Calculated properties

1. rhombohedral Al9LaSr2 (R-3m), lattice fixed to that of Ca2LaAl9: GGA-PBEsol D(E) averaged from about 0.4 eV below to about 0.4 eV above EF 0.455 states/eV per atom
2. tetragonal NbWSi4 (P4/nmm): LDA D(E) averaged from about 0.4 eV below to about 0.4 eV above EF 0.234 states/eV per atom
3. orthorhombic CrMoV2 (Immm): SCAN+rVV10 D(E) averaged from about 0.4 eV below to about 0.4 eV above EF 0.951 states/eV per atom
4. hexagonal Co3LaB2 (P6/mmm): HSE D(E) averaged from about 0.4 eV below to about 0.4 eV above EF 0.312 states/eV per atom, highest Γ-point phonon frequency of the simulation cell 658.2 cm^-1
5. orthorhombic In7N3As3Sb (Imm2): HSE D(E) averaged from about 0.4 eV below to about 0.4 eV above EF 0.090 states/eV per atom
6. trigonal PtSSe (P3m1): HSE06+D3(BJ) (remark: doubtful: it relaxed to a cell whose proportions differ from the given one's by over 8%) D(E) averaged from about 0.4 eV below to about 0.4 eV above EF 0.152 states/eV per atom
7. orthorhombic Mo3TaZr (Fmm2): HSE D(E) averaged from about 0.4 eV below to about 0.4 eV above EF 0.683 states/eV per atom
8. tetragonal Sn2Ta (I4/mcm): vdW-DF-cx D(E) averaged from about 0.4 eV below to about 0.4 eV above EF 0.571 states/eV per atom
9. Ca2Pt5AuAl4 (Cmmm), +1.5% uniaxial strain along [001]: HSE (remark: doubtful) D(E) averaged from about 0.4 eV below to about 0.4 eV above EF 0.261 states/eV per atom, E(ε) − E(0) 2.922 meV atom⁻¹
10. orthorhombic AuAg3Pd4Sc4 (Imm2): r²SCAN D(E) averaged from about 0.4 eV below to about 0.4 eV above EF 0.511 states/eV per atom, highest Γ-point phonon frequency of the simulation cell 240.9 cm^-1, mixing energy relative to ScPdAg and ScPdAu in the I4mm structure -4.563 meV atom⁻¹
11. orthorhombic PdMgSrSi2 (F222): HSE D(E) averaged from about 0.4 eV below to about 0.4 eV above EF 0.274 states/eV per atom
12. monoclinic NbHfZr2Se8 (C2/m), (100) in-plane biaxial strain of +1%: optPBE-vdW D(E) averaged from about 0.4 eV below to about 0.4 eV above EF 0.372 states/eV per atom, E(ε) − E(0) 1.055 meV atom⁻¹, avg. in-plane stress (+ = tension) 0.703 GPa
13. cubic Ta4C3O (Pm-3m): TPSS D(E) averaged from about 0.4 eV below to about 0.4 eV above EF 0.390 states/eV per atom
14. triclinic Nb2CuS6 (P-1): GGA-PBEsol D(E) averaged from about 0.4 eV below to about 0.4 eV above EF 0.322 states/eV per atom, polycrystalline shear modulus in the Voigt-Reuss-Hill approximation 22.54 GPa, VRH-averaged elastic modulus E 58.49 GPa, highest Γ-point phonon frequency of the simulation cell 411.7 cm^-1, Hill-averaged Poisson ratio 0.297, aggregate compressional wave velocity VP 4.480 km s⁻¹
15. tetragonal AlCuSm2 (P4/mmm): GGA-PBEsol D(E) averaged from about 0.4 eV below to about 0.4 eV above EF 3.785 states/eV per atom, spin polarization near EF 82.94 %, highest spin moment of any atom 5.575 μB
16. monoclinic Ni2PtPdTe8 (C2/m): r²SCAN D(E) averaged from about 0.4 eV below to about 0.4 eV above EF 0.478 states/eV per atom
17. Ca10CuAg (I4/mmm), -2.4% biaxial strain in the (110) plane: HSE D(E) averaged from about 0.4 eV below to about 0.4 eV above EF 0.790 states/eV per atom, E(ε) − E(0) 6.034 meV atom⁻¹, avg. in-plane stress (+ = tension) -1.042 GPa
18. Hf6ZrTiRh4 (I4mm): optB88-vdW D(E) averaged from about 0.4 eV below to about 0.4 eV above EF 0.792 states/eV per atom
19. monoclinic PbAu2Sb2 (C2/m): AM05 D(E) averaged from about 0.4 eV below to about 0.4 eV above EF 0.491 states/eV per atom
20. RhAu (Fddd): PBEsol+SOC D(E) averaged from about 0.4 eV below to about 0.4 eV above EF 1.278 states/eV per atom, highest spin moment of any atom 0.667 μB, largest magnitude of the atomic orbital moment μL 0.028 μB
21. tetragonal Ga3Rh2Ru (P4/mmm): HISS D(E) averaged from about 0.4 eV below to about 0.4 eV above EF 0.159 states/eV per atom
22. La3Bi6SbAs2 (C2/m), -0.5% biaxial strain in the (010) plane: HISS+SOC D(E) averaged from about 0.4 eV below to about 0.4 eV above EF 0.496 states/eV per atom
23. TaNb2Si3C6 (P3m1): GGA-PBEsol D(E) averaged from about 0.4 eV below to about 0.4 eV above EF 0.321 states/eV per atom, polycrystalline shear modulus in the Voigt-Reuss-Hill approximation 80.44 GPa, VRH-averaged elastic modulus E 213.5 GPa, elastic constant C11 361.4 GPa, elastic constant C12 111.8 GPa, elastic constant C13 123.9 GPa
24. NiWB2 (Pm): r²SCAN+rVV10 D(E) averaged from about 0.4 eV below to about 0.4 eV above EF 0.360 states/eV per atom, mixing energy relative to WB and NiB in the Cmcm structure 65.70 meV atom⁻¹